DFT results

trigonal GeC (P3m1), -4.5% biaxial strain in the (0001) plane, other dimensions held
functional: DFT-r2SCAN
remark: without LO-TO splitting
highest optical phonon frequency at Γ: 853 cm-1